Relaxed structures from a DFT study of Sc on Ga's site next to a vacancy of N in GaN (P63mc)

They can include metastable forms and reference structures, such as a clean host or a free molecule. Learned potentials proposed many of the starting structures, and made any amorphous part.

A periodic cell (Ga149N149Sc, charge -1, net moment 2 μB), relaxed in DD-r2SCAN (18.4% exact exchange):
299
Lattice="15.8551 0 0 -7.9275 13.7309 0 0 0 15.4707" pbc="T T T"
Ga 3.17 1.832 -0.001
Ga -1.586 4.574 0
Ga 1.581 4.571 0.005
Ga 4.76 4.571 0.005
Ga 7.927 4.574 0
Ga 11.098 4.574 0
Ga -3.174 7.321 0
Ga 3.17 7.301 0.003
Ga 9.514 7.321 0
Ga -4.757 10.069 -0.001
N -0.002 1.827 1.945
N 3.17 1.826 1.946
N 6.342 1.827 1.945
N 9.513 1.828 1.944
N 12.683 1.828 1.944
N -1.588 4.574 1.947
N 7.928 4.574 1.947
N 11.098 4.575 1.946
N -3.174 7.322 1.946
N -0.007 7.323 1.95
N 6.348 7.323 1.95
N 9.515 7.322 1.946
N -4.757 10.07 1.945
N -1.59 10.069 1.943
N 1.579 10.069 1.944
N 4.761 10.069 1.944
N 7.93 10.069 1.943
N -6.342 12.815 1.944
N -3.172 12.815 1.944
N -0.001 12.814 1.941
N 3.17 12.813 1.939
N 6.342 12.814 1.941
N 1.583 4.565 1.955
N 4.757 4.565 1.955
N 3.17 7.311 1.961
Ga 1.585 0.914 2.578
Ga 4.756 0.914 2.578
Ga 7.927 0.912 2.576
Ga 11.098 0.911 2.574
Ga 14.269 0.912 2.576
Ga -0.002 3.658 2.58
Ga 3.17 3.657 2.582
Ga 6.343 3.658 2.58
Ga 9.513 3.659 2.578
Ga 12.683 3.659 2.578
Ga -1.588 6.406 2.578
Ga 1.582 6.403 2.574
Ga 4.758 6.403 2.574
Ga 7.928 6.406 2.578
Ga 11.098 6.406 2.579
Ga 3.17 9.148 2.561
Ga -3.172 9.153 2.577
Ga -0.002 9.153 2.575
Ga 6.343 9.153 2.575
Ga 9.513 9.153 2.577
Ga -4.757 11.9 2.577
Ga -1.586 11.899 2.574
Ga 1.584 11.895 2.571
Ga 4.756 11.895 2.571
Ga 7.927 11.899 2.574
N 1.585 0.916 4.524
N 4.756 0.916 4.524
N 7.926 0.916 4.522
N 11.098 0.916 4.52
N 14.269 0.916 4.522
N -0.003 3.66 4.525
N 3.17 3.659 4.526
N 6.343 3.66 4.525
N 9.513 3.66 4.523
N 12.683 3.66 4.523
N -1.589 6.406 4.523
N 1.582 6.405 4.521
N 4.759 6.405 4.521
N 7.93 6.406 4.523
N 11.098 6.406 4.524
N -3.173 9.154 4.522
N -0.004 9.154 4.52
N 3.17 9.156 4.513
N 6.344 9.154 4.52
N 9.514 9.154 4.522
N -4.757 11.901 4.523
N -1.588 11.901 4.52
N 1.584 11.902 4.518
N 4.757 11.902 4.518
N 7.928 11.901 4.52
Ga 3.17 7.325 5.145
Ga 1.585 10.069 5.148
Ga 4.756 10.069 5.148
Ga -0.001 1.831 5.159
Ga 3.17 1.832 5.16
Ga 6.341 1.831 5.159
Ga 9.512 1.83 5.156
Ga 12.683 1.83 5.156
Ga -1.587 4.576 5.158
Ga 1.585 4.577 5.156
Ga 4.756 4.577 5.156
Ga 7.927 4.576 5.158
Ga 11.098 4.576 5.158
Ga -3.172 7.323 5.157
Ga -0.001 7.322 5.152
Ga 6.342 7.322 5.152
Ga 9.512 7.323 5.157
Ga -4.757 10.07 5.156
Ga -1.587 10.07 5.154
Ga 7.927 10.07 5.154
Ga -6.343 12.816 5.157
Ga -3.171 12.816 5.157
Ga -0.001 12.816 5.153
Ga 3.17 12.815 5.151
Ga 6.342 12.816 5.153
N 0 1.834 7.103
N 3.17 1.833 7.104
N 6.34 1.834 7.103
N 9.512 1.832 7.101
N 12.684 1.832 7.101
N -1.586 4.577 7.102
N 1.586 4.578 7.098
N 4.755 4.578 7.098
N 7.927 4.577 7.102
N 11.098 4.577 7.102
N -3.172 7.324 7.1
N -0.002 7.324 7.093
N 3.17 7.33 7.086
N 6.343 7.324 7.093
N 9.513 7.324 7.1
N -4.757 10.072 7.1
N -1.59 10.073 7.097
N 1.58 10.074 7.09
N 4.761 10.074 7.09
N 7.931 10.073 7.097
N -6.342 12.819 7.102
N -3.172 12.819 7.102
N -0.004 12.82 7.097
N 3.17 12.818 7.094
N 6.345 12.82 7.097
Ga 1.585 0.919 7.738
Ga 4.755 0.919 7.738
Ga 7.925 0.918 7.736
Ga 11.098 0.915 7.735
Ga 14.271 0.918 7.736
Ga 0.003 3.667 7.739
Ga 3.17 3.667 7.739
Ga 6.338 3.667 7.739
Ga 9.511 3.663 7.737
Ga 12.684 3.663 7.737
Ga -1.584 6.41 7.736
Ga 1.59 6.414 7.732
Ga 4.75 6.414 7.732
Ga 7.924 6.41 7.736
Ga 11.098 6.409 7.737
Ga -3.172 9.155 7.735
Ga -0.003 9.153 7.727
Ga 3.17 9.159 7.727
Ga 6.344 9.153 7.727
Ga 9.513 9.155 7.735
Ga -4.757 11.902 7.736
Ga -1.586 11.901 7.735
Ga 1.584 11.903 7.728
Ga 4.757 11.903 7.728
Ga 7.927 11.901 7.735
N 1.586 0.921 9.682
N 4.754 0.921 9.682
N 7.923 0.923 9.68
N 11.098 0.918 9.678
N 14.273 0.923 9.68
N 0.002 3.668 9.682
N 3.17 3.668 9.682
N 6.338 3.668 9.682
N 9.512 3.663 9.68
N 12.684 3.663 9.68
N -1.588 6.409 9.677
N 1.587 6.411 9.662
N 4.754 6.411 9.662
N 7.928 6.409 9.677
N 11.098 6.408 9.679
N -3.175 9.154 9.678
N -0.013 9.152 9.663
N 3.17 9.194 9.66
N 6.354 9.152 9.663
N 9.516 9.154 9.678
N -4.757 11.903 9.68
N -1.589 11.903 9.679
N 1.578 11.917 9.666
N 4.762 11.917 9.666
N 7.929 11.903 9.679
Ga 0.002 1.841 10.317
Ga 3.17 1.842 10.318
Ga 6.339 1.841 10.317
Ga 9.512 1.832 10.314
Ga 12.684 1.832 10.314
Ga -1.585 4.581 10.315
Ga 1.588 4.597 10.32
Ga 4.752 4.597 10.32
Ga 7.925 4.581 10.315
Ga 11.098 4.578 10.315
Ga -3.17 7.323 10.315
Ga 0.008 7.323 10.318
Ga 6.332 7.323 10.318
Ga 9.51 7.323 10.315
Ga -4.757 10.071 10.314
Ga -1.588 10.069 10.313
Ga 1.564 10.081 10.297
Ga 4.776 10.081 10.297
Ga 7.929 10.069 10.313
Ga -6.342 12.82 10.315
Ga -3.172 12.82 10.315
Ga -0.003 12.822 10.315
Ga 3.17 12.813 10.309
Ga 6.344 12.822 10.315
Ga 3.17 7.339 10.395
N 1.508 10.098 12.222
N 4.833 10.098 12.222
N 0.004 1.847 12.261
N 3.17 1.848 12.262
N 6.337 1.847 12.261
N 9.514 1.829 12.258
N 12.682 1.829 12.258
N -1.592 4.573 12.259
N 1.588 4.61 12.264
N 4.752 4.61 12.264
N 7.933 4.573 12.259
N 11.098 4.573 12.26
N -3.182 7.322 12.259
N -0.04 7.319 12.254
N 6.381 7.319 12.254
N 9.523 7.322 12.259
N -4.757 10.075 12.258
N -1.612 10.076 12.256
N 7.953 10.076 12.256
N -6.34 12.826 12.259
N -3.175 12.826 12.259
N -0.009 12.831 12.258
N 3.17 12.811 12.253
N 6.35 12.831 12.258
Sc 3.17 8.923 12.764
Ga 1.587 0.927 12.892
Ga 4.753 0.927 12.892
Ga 7.921 0.924 12.891
Ga 11.098 0.906 12.889
Ga 14.275 0.924 12.891
Ga 0.01 3.686 12.893
Ga 3.17 3.691 12.894
Ga 6.331 3.686 12.893
Ga 9.513 3.658 12.892
Ga 12.683 3.658 12.892
Ga -1.594 6.404 12.894
Ga 7.934 6.404 12.894
Ga 11.098 6.404 12.893
Ga 1.662 6.486 12.88
Ga 4.679 6.486 12.88
Ga -0.023 9.15 12.88
Ga 6.364 9.15 12.88
Ga -3.179 9.153 12.892
Ga 9.52 9.153 12.892
Ga -4.757 11.905 12.891
Ga -1.589 11.903 12.888
Ga 1.577 11.891 12.882
Ga 4.764 11.891 12.882
Ga 7.929 11.903 12.888
N 1.585 0.915 14.838
N 4.756 0.915 14.838
N 7.927 0.913 14.837
N 11.098 0.91 14.835
N 14.268 0.913 14.837
N -0.005 3.655 14.839
N 3.17 3.658 14.842
N 6.345 3.655 14.839
N 9.514 3.657 14.838
N 12.682 3.657 14.838
N -1.596 6.403 14.841
N 7.937 6.403 14.841
N 11.098 6.403 14.839
N -0.01 9.15 14.834
N 6.35 9.15 14.834
N -3.175 9.152 14.838
N 9.516 9.152 14.838
N -4.757 11.9 14.837
N -1.588 11.899 14.835
N 1.583 11.894 14.832
N 4.758 11.894 14.832
N 7.929 11.899 14.835
N 1.565 6.388 14.876
N 4.775 6.388 14.876
N 3.17 9.131 14.881
Ga -0.002 1.829 15.469
Ga 6.343 1.829 15.469
Ga 9.513 1.826 15.468
Ga 12.682 1.826 15.468
Ga -0.004 7.318 15.469
Ga 6.345 7.318 15.469
Ga -1.586 10.067 15.467
Ga 1.592 10.053 15.459
Ga 4.749 10.053 15.459
Ga 7.926 10.067 15.467
Ga -6.343 12.816 15.468
Ga -3.171 12.816 15.468
Ga 0.002 12.81 15.464
Ga 3.17 12.804 15.461
Ga 6.339 12.81 15.464

A periodic cell (Ga149N149Sc, charge +1), relaxed in r2SCAN:
299
Lattice="15.919 0 0 -7.9595 13.7863 0 0 0 15.5531" pbc="T T T"
Ga 0.002 1.832 0.001
Ga 3.18 1.832 0.001
Ga 6.366 1.84 0.003
Ga 9.55 1.841 0.001
Ga 12.734 1.84 0.003
Ga -1.595 4.603 -0.001
Ga 1.591 4.598 0.028
Ga 4.776 4.603 -0.001
Ga 7.959 4.598 0.001
Ga 11.141 4.598 0.001
Ga -3.19 7.358 0.007
Ga -0.006 7.363 0.012
Ga 3.187 7.363 0.011
Ga 6.371 7.358 0.007
Ga 9.55 7.355 0.004
Ga -4.778 10.11 0.001
Ga -1.596 10.116 0.005
Ga 1.591 10.117 0.006
Ga 4.777 10.116 0.005
Ga 7.959 10.11 0.001
Ga -6.369 12.861 0.003
Ga -3.186 12.868 0.003
Ga -0.002 12.872 0.002
Ga 3.183 12.872 0.002
Ga 6.367 12.868 0.003
N 0 1.843 1.95
N 3.181 1.843 1.95
N 4.769 4.596 1.95
N 6.365 1.84 1.953
N 9.55 1.84 1.952
N 12.735 1.84 1.953
N -1.588 4.596 1.95
N 1.591 4.595 1.966
N 7.957 4.596 1.952
N 11.143 4.596 1.952
N -3.184 7.353 1.957
N -0.002 7.356 1.961
N 3.184 7.356 1.961
N 6.365 7.353 1.957
N 9.55 7.353 1.955
N -4.777 10.11 1.953
N -1.593 10.112 1.957
N 1.591 10.111 1.958
N 4.774 10.112 1.957
N 7.958 10.11 1.953
N -6.369 12.869 1.953
N -3.186 12.869 1.953
N -0.002 12.87 1.954
N 3.183 12.87 1.954
N 6.367 12.869 1.953
Ga 1.591 0.919 2.592
Ga 4.775 0.92 2.592
Ga 7.959 0.921 2.593
Ga 11.141 0.921 2.593
Ga 14.325 0.92 2.592
Ga -0.003 3.676 2.602
Ga 3.184 3.676 2.602
Ga 6.366 3.677 2.591
Ga 9.55 3.677 2.592
Ga 12.734 3.677 2.591
Ga -1.593 6.436 2.598
Ga 1.591 6.44 2.598
Ga 4.774 6.436 2.598
Ga 7.959 6.434 2.594
Ga 11.141 6.434 2.594
Ga -3.186 9.193 2.595
Ga -0.002 9.195 2.6
Ga 3.183 9.195 2.6
Ga 6.367 9.193 2.595
Ga 9.55 9.192 2.593
Ga -4.777 11.948 2.593
Ga 7.958 11.948 2.593
Ga -1.593 11.951 2.593
Ga 1.591 11.952 2.594
Ga 4.774 11.951 2.593
N 1.591 0.919 4.544
N 4.774 0.919 4.544
N 7.958 0.92 4.545
N 11.142 0.92 4.545
N 14.326 0.919 4.544
N 6.365 3.677 4.545
N 9.55 3.677 4.545
N 12.735 3.677 4.545
N 7.958 6.433 4.546
N 11.142 6.433 4.546
N -3.185 9.191 4.547
N 6.366 9.191 4.547
N 9.55 9.191 4.545
N -4.777 11.947 4.545
N -1.593 11.948 4.546
N 1.591 11.949 4.546
N 4.774 11.948 4.546
N 7.958 11.947 4.545
N -0.001 3.676 4.554
N 3.182 3.676 4.554
N -1.591 6.433 4.553
N 1.591 6.433 4.554
N 4.772 6.433 4.553
N -0.001 9.189 4.554
N 3.182 9.189 4.554
Ga -0.002 1.834 5.183
Ga 3.183 1.834 5.183
Ga 6.367 1.838 5.182
Ga 9.55 1.839 5.183
Ga 12.733 1.838 5.182
Ga -1.596 4.595 5.186
Ga 1.591 4.597 5.189
Ga 4.777 4.595 5.186
Ga 7.959 4.595 5.183
Ga 11.141 4.595 5.183
Ga -3.187 7.354 5.184
Ga 0.001 7.352 5.194
Ga 3.18 7.352 5.194
Ga 6.368 7.354 5.184
Ga 9.55 7.353 5.183
Ga -4.778 10.109 5.184
Ga -1.595 10.111 5.185
Ga 1.591 10.113 5.185
Ga 4.776 10.111 5.184
Ga 7.959 10.109 5.184
Ga -6.369 12.864 5.181
Ga -3.185 12.866 5.182
Ga -0.001 12.868 5.184
Ga 3.182 12.868 5.184
Ga 6.366 12.866 5.182
N -0.001 1.833 7.139
N 3.182 1.833 7.139
N 6.366 1.838 7.137
N 9.55 1.838 7.137
N 12.734 1.838 7.137
N -1.593 4.593 7.142
N 4.774 4.593 7.142
N 7.958 4.594 7.138
N 11.143 4.594 7.138
N -3.185 7.352 7.138
N 6.366 7.352 7.137
N 9.55 7.352 7.136
N -4.777 10.107 7.137
N -1.593 10.108 7.138
N 1.591 10.112 7.139
N 4.774 10.108 7.138
N 7.958 10.107 7.137
N -6.369 12.862 7.135
N -3.185 12.864 7.136
N -0.001 12.867 7.137
N 3.182 12.867 7.137
N 6.366 12.864 7.135
N 1.591 4.594 7.155
N 0.005 7.347 7.159
N 3.176 7.347 7.159
Ga 1.591 0.909 7.77
Ga 4.779 0.913 7.771
Ga 7.959 0.918 7.774
Ga 11.141 0.918 7.774
Ga 14.321 0.913 7.771
Ga -0.007 3.667 7.763
Ga 3.188 3.667 7.763
Ga 6.37 3.673 7.775
Ga 9.55 3.676 7.775
Ga 12.73 3.673 7.775
Ga -1.6 6.432 7.774
Ga 1.591 6.426 7.796
Ga 4.781 6.432 7.774
Ga 7.96 6.433 7.774
Ga 11.14 6.433 7.774
Ga -3.186 9.191 7.775
Ga -0.001 9.197 7.774
Ga 3.182 9.197 7.774
Ga 6.367 9.191 7.775
Ga 9.55 9.189 7.775
Ga -4.776 11.944 7.773
Ga -1.592 11.948 7.774
Ga 4.773 11.948 7.774
Ga 7.957 11.944 7.773
Ga 1.591 11.951 7.776
N 1.591 0.909 9.726
N 4.779 0.913 9.726
N 7.958 0.92 9.729
N 11.142 0.92 9.729
N 14.321 0.913 9.726
N -0.007 3.659 9.735
N 3.188 3.659 9.735
N 6.364 3.675 9.732
N 9.55 3.677 9.73
N 12.736 3.675 9.732
N -1.6 6.429 9.728
N 4.781 6.429 9.727
N 7.96 6.432 9.728
N 11.14 6.432 9.728
N -3.183 9.189 9.73
N 0 9.197 9.727
N 3.181 9.197 9.727
N 6.365 9.189 9.73
N 9.55 9.189 9.729
N -4.775 11.944 9.727
N -1.591 11.949 9.728
N 4.773 11.949 9.728
N 7.956 11.944 9.727
N 1.591 11.95 9.73
N 1.591 6.409 9.817
Ga 1.591 4.535 10.331
Ga -0.005 1.81 10.357
Ga 3.187 1.81 10.357
Ga 6.368 1.836 10.366
Ga 9.55 1.839 10.367
Ga 12.732 1.836 10.366
Ga -1.599 4.597 10.362
Ga 4.78 4.597 10.362
Ga 7.959 4.596 10.366
Ga 11.141 4.596 10.366
Ga -3.195 7.354 10.367
Ga -0.036 7.374 10.363
Ga 3.217 7.374 10.363
Ga 6.376 7.354 10.367
Ga 9.55 7.352 10.367
Ga -4.778 10.107 10.367
Ga -1.597 10.115 10.369
Ga 1.591 10.117 10.37
Ga 4.778 10.115 10.369
Ga 7.959 10.107 10.367
Ga -6.369 12.854 10.364
Ga -3.184 12.861 10.366
Ga -0.001 12.869 10.368
Ga 3.182 12.869 10.368
Ga 6.365 12.861 10.365
N 0.006 1.824 12.312
N 3.175 1.824 12.313
N 6.361 1.842 12.321
N 9.55 1.842 12.321
N 12.739 1.842 12.321
N -1.559 4.603 12.32
N 4.74 4.603 12.32
N 7.95 4.596 12.322
N 11.15 4.596 12.322
N -3.2 7.355 12.321
N -0.061 7.394 12.31
N 3.242 7.394 12.31
N 6.381 7.355 12.321
N 9.55 7.352 12.32
N -4.778 10.109 12.32
N -1.603 10.126 12.322
N 1.591 10.116 12.324
N 4.784 10.126 12.322
N 7.96 10.109 12.32
N -6.369 12.859 12.318
N -3.19 12.871 12.32
N -0.003 12.873 12.322
N 3.184 12.873 12.322
N 6.371 12.871 12.32
Ga 0.006 3.634 12.947
Ga 3.175 3.634 12.947
Sc 1.591 6.356 12.878
Ga 1.591 0.895 12.963
Ga 4.782 0.912 12.964
Ga 7.96 0.923 12.961
Ga 11.141 0.923 12.961
Ga 14.318 0.912 12.964
Ga 6.363 3.673 12.964
Ga 9.55 3.677 12.961
Ga 12.737 3.673 12.964
Ga 7.966 6.435 12.965
Ga 11.134 6.435 12.965
Ga -1.622 6.451 12.971
Ga 4.803 6.451 12.971
Ga -3.188 9.196 12.962
Ga -0.014 9.222 12.968
Ga 3.195 9.222 12.968
Ga 6.37 9.196 12.962
Ga 9.55 9.19 12.961
Ga -4.776 11.943 12.961
Ga 7.958 11.943 12.961
Ga -1.596 11.959 12.963
Ga 1.591 11.958 12.963
Ga 4.777 11.959 12.963
N 1.591 0.917 14.911
N 4.772 0.924 14.913
N 7.957 0.924 14.913
N 11.143 0.924 14.913
N 14.329 0.924 14.913
N 0.012 3.683 14.895
N 3.169 3.683 14.895
N 6.36 3.68 14.912
N 9.55 3.679 14.913
N 12.74 3.68 14.912
N -1.594 6.439 14.917
N 1.591 6.433 14.934
N 4.776 6.439 14.917
N 7.958 6.435 14.916
N 11.142 6.435 14.916
N -3.184 9.193 14.915
N -0.002 9.197 14.918
N 3.183 9.197 14.918
N 6.365 9.193 14.915
N 9.55 9.191 14.914
N -4.777 11.949 14.913
N 7.958 11.949 14.913
N -1.594 11.953 14.915
N 1.591 11.953 14.915
N 4.775 11.953 14.915

A periodic cell (Ga149N149Sc, net moment 1 μB), relaxed in r2SCAN:
299
Lattice="15.919 0 0 -7.9595 13.7863 0 0 0 15.5531" pbc="T T T"
Ga -0.006 1.836 0.003
Ga 3.18 1.842 -0.001
Ga 9.547 1.839 0
Ga 12.731 1.837 0.002
Ga -1.6 4.594 0.007
Ga 1.578 4.585 0.013
Ga 11.138 4.595 0.001
Ga 3.158 7.345 0.015
Ga -3.196 7.353 0.005
Ga -0.023 7.355 0.017
Ga 9.543 7.354 -0.001
Ga -4.781 10.113 0.002
Ga -1.602 10.114 0.007
Ga 1.581 10.111 0.008
Ga 4.769 10.11 -0.001
Ga 7.957 10.112 -0.001
Ga -6.371 12.87 0
Ga -3.188 12.871 0
Ga -0.006 12.871 0.002
Ga 3.179 12.866 0.001
Ga 6.364 12.867 0.001
N 6.364 1.841 1.949
N 4.77 4.604 1.933
N 7.957 4.596 1.947
N 6.356 7.351 1.932
N -0.004 1.838 1.957
N 3.181 1.84 1.952
N 9.549 1.838 1.953
N 12.732 1.837 1.955
N -1.596 4.595 1.961
N 1.586 4.59 1.965
N 11.14 4.595 1.954
N 3.178 7.348 1.965
N -3.19 7.353 1.958
N -0.01 7.356 1.969
N 9.547 7.354 1.951
N -4.779 10.112 1.955
N -1.597 10.112 1.96
N 1.583 10.112 1.963
N 4.774 10.111 1.955
N 7.956 10.11 1.952
N -6.37 12.869 1.953
N -3.187 12.869 1.953
N -0.004 12.869 1.956
N 3.18 12.866 1.956
N 6.364 12.867 1.955
Ga 1.589 0.921 2.593
Ga 4.773 0.921 2.59
Ga 7.956 0.921 2.59
Ga 11.14 0.918 2.592
Ga 14.324 0.918 2.594
Ga -0.005 3.674 2.6
Ga 3.183 3.679 2.589
Ga 6.362 3.681 2.58
Ga 9.548 3.676 2.59
Ga 12.731 3.675 2.595
Ga -1.599 6.433 2.601
Ga 1.584 6.431 2.597
Ga 4.772 6.434 2.592
Ga 7.952 6.435 2.58
Ga 11.138 6.433 2.593
Ga -3.188 9.192 2.595
Ga -0.006 9.193 2.604
Ga 3.18 9.192 2.589
Ga 6.363 9.19 2.585
Ga 9.548 9.192 2.59
Ga 1.588 11.949 2.598
Ga 4.773 11.947 2.595
Ga 7.957 11.949 2.591
Ga -4.779 11.95 2.592
Ga -1.596 11.95 2.594
N 1.591 0.92 4.546
N 4.775 0.919 4.543
N 7.959 0.918 4.543
N 11.143 0.918 4.546
N 14.327 0.919 4.548
N 3.183 3.677 4.543
N 6.367 3.676 4.535
N 9.552 3.675 4.543
N 12.735 3.675 4.548
N 4.777 6.433 4.546
N 7.96 6.434 4.534
N 11.144 6.433 4.545
N -3.185 9.191 4.548
N 3.183 9.19 4.547
N 6.366 9.191 4.542
N 9.551 9.191 4.543
N -4.776 11.949 4.546
N -1.593 11.948 4.547
N 4.775 11.946 4.55
N 7.959 11.949 4.544
N 0 3.677 4.553
N -1.592 6.433 4.555
N 1.592 6.434 4.552
N 0.001 9.19 4.559
N 1.591 11.945 4.552
Ga 0 1.838 5.188
Ga 3.184 1.838 5.183
Ga 6.367 1.838 5.179
Ga 9.551 1.837 5.183
Ga 12.735 1.837 5.186
Ga -1.593 4.594 5.19
Ga 1.593 4.597 5.189
Ga 4.777 4.591 5.178
Ga 7.959 4.595 5.175
Ga 11.143 4.595 5.184
Ga 0.002 7.35 5.194
Ga -3.184 7.353 5.187
Ga 3.184 7.354 5.185
Ga 6.372 7.353 5.176
Ga 9.552 7.352 5.179
Ga -4.776 10.111 5.184
Ga -1.593 10.111 5.188
Ga 1.596 10.107 5.195
Ga 4.773 10.107 5.189
Ga 7.96 10.11 5.18
Ga -6.368 12.868 5.184
Ga -3.185 12.868 5.185
Ga -0.001 12.867 5.185
Ga 3.184 12.867 5.185
Ga 6.368 12.867 5.185
N 0.002 1.841 7.141
N 3.185 1.837 7.136
N 6.37 1.834 7.132
N 9.554 1.836 7.136
N 12.737 1.837 7.139
N -1.589 4.594 7.143
N 1.596 4.601 7.146
N 4.78 4.585 7.128
N 7.964 4.593 7.129
N 11.147 4.594 7.137
N -3.178 7.352 7.14
N 3.194 7.352 7.144
N 6.38 7.353 7.126
N 9.558 7.352 7.132
N -4.773 10.111 7.137
N -1.59 10.109 7.14
N 4.773 10.104 7.15
N 7.964 10.111 7.133
N -6.366 12.868 7.137
N -3.182 12.867 7.138
N 0.002 12.864 7.137
N 3.186 12.867 7.138
N 6.37 12.867 7.138
N 0.012 7.347 7.151
N 1.602 10.102 7.155
Ga 1.593 0.919 7.778
Ga 4.777 0.919 7.775
Ga 7.962 0.917 7.774
Ga 11.145 0.918 7.777
Ga 14.329 0.92 7.778
Ga 0.004 3.679 7.783
Ga 3.185 3.674 7.775
Ga 6.375 3.671 7.767
Ga 9.555 3.674 7.773
Ga 12.738 3.675 7.779
Ga -1.587 6.432 7.781
Ga 1.609 6.437 7.796
Ga 4.792 6.425 7.752
Ga 7.969 6.43 7.768
Ga 11.149 6.432 7.775
Ga -3.183 9.19 7.778
Ga -0.001 9.188 7.779
Ga 3.189 9.178 7.804
Ga 6.376 9.189 7.769
Ga 9.555 9.19 7.773
Ga -4.775 11.948 7.776
Ga -1.591 11.948 7.778
Ga 1.595 11.949 7.775
Ga 4.778 11.949 7.776
Ga 7.962 11.949 7.776
N 1.593 0.921 9.731
N 4.777 0.92 9.728
N 7.964 0.916 9.728
N 11.147 0.917 9.731
N 14.331 0.923 9.731
N 0.008 3.684 9.737
N 3.185 3.676 9.728
N 6.383 3.665 9.72
N 9.558 3.673 9.726
N 12.74 3.676 9.732
N -1.58 6.433 9.733
N 4.826 6.404 9.694
N 7.98 6.428 9.719
N 11.154 6.431 9.728
N -3.184 9.189 9.73
N -0.007 9.186 9.728
N 6.383 9.188 9.718
N 9.558 9.189 9.725
N -4.775 11.949 9.73
N -1.591 11.948 9.731
N 7.962 11.95 9.729
N 1.595 11.951 9.726
N 4.78 11.953 9.727
N 1.633 6.447 9.766
N 3.192 9.172 9.795
Ga 4.791 4.573 10.348
Ga 0.003 1.844 10.372
Ga 3.185 1.838 10.369
Ga 6.373 1.833 10.366
Ga 9.554 1.836 10.368
Ga 12.737 1.838 10.371
Ga -1.589 4.596 10.374
Ga 1.599 4.601 10.386
Ga 7.968 4.592 10.362
Ga 11.148 4.594 10.368
Ga 3.274 7.303 10.425
Ga -3.176 7.352 10.371
Ga 0.011 7.353 10.379
Ga 6.396 7.352 10.352
Ga 9.564 7.352 10.366
Ga -4.773 10.111 10.368
Ga -1.596 10.11 10.372
Ga 1.568 10.119 10.363
Ga 4.809 10.121 10.373
Ga 7.97 10.112 10.366
Ga -6.366 12.87 10.369
Ga -3.184 12.869 10.369
Ga 0 12.867 10.371
Ga 3.187 12.866 10.371
Ga 6.372 12.872 10.371
N 6.362 1.849 12.32
N 9.551 1.837 12.321
N 12.733 1.837 12.324
N 0.002 1.852 12.325
N 3.18 1.851 12.322
N -1.599 4.594 12.327
N 1.589 4.628 12.337
N 4.77 4.6 12.301
N 7.962 4.594 12.315
N 11.142 4.594 12.322
N -3.195 7.355 12.324
N -0.042 7.358 12.325
N 6.4 7.359 12.304
N 9.557 7.354 12.319
N -4.777 10.116 12.321
N -1.617 10.119 12.324
N 1.52 10.14 12.304
N 4.836 10.135 12.309
N 7.983 10.119 12.318
N -6.367 12.876 12.322
N -3.189 12.877 12.322
N -0.011 12.882 12.323
N 3.181 12.864 12.324
N 6.373 12.881 12.323
Ga 4.74 6.465 12.843
Sc 3.151 9.028 12.878
Ga 1.591 0.927 12.962
Ga 4.771 0.928 12.959
Ga 7.953 0.929 12.962
Ga 11.142 0.916 12.962
Ga 14.33 0.928 12.963
Ga 0 3.691 12.969
Ga 3.174 3.691 12.96
Ga 6.366 3.688 12.955
Ga 9.551 3.674 12.959
Ga 12.731 3.673 12.964
Ga -1.612 6.428 12.969
Ga 7.97 6.429 12.958
Ga 11.14 6.431 12.962
Ga 1.603 6.491 12.988
Ga -3.196 9.192 12.965
Ga -0.038 9.195 12.968
Ga 6.395 9.202 12.951
Ga 9.559 9.192 12.961
Ga -4.778 11.954 12.961
Ga -1.599 11.955 12.962
Ga 1.578 11.958 12.963
Ga 4.783 11.951 12.962
Ga 7.962 11.955 12.96
N 4.742 6.457 14.843
N 1.588 0.922 14.916
N 4.771 0.923 14.912
N 7.953 0.924 14.915
N 11.138 0.918 14.915
N 14.323 0.919 14.917
N -0.011 3.673 14.92
N 3.174 3.679 14.912
N 6.358 3.686 14.906
N 9.546 3.677 14.912
N 12.729 3.675 14.917
N -1.608 6.432 14.922
N 7.951 6.435 14.909
N 11.134 6.433 14.916
N -3.191 9.191 14.919
N -0.014 9.191 14.922
N 3.173 9.186 14.95
N 6.367 9.196 14.907
N 9.549 9.192 14.914
N 1.584 11.95 14.917
N 4.772 11.949 14.916
N -4.779 11.951 14.914
N -1.597 11.951 14.916
N 7.957 11.95 14.914
N 1.559 6.419 14.963
Ga 6.361 1.845 15.55
Ga 4.762 4.613 15.524
Ga 7.954 4.597 15.548
Ga 6.348 7.356 15.523
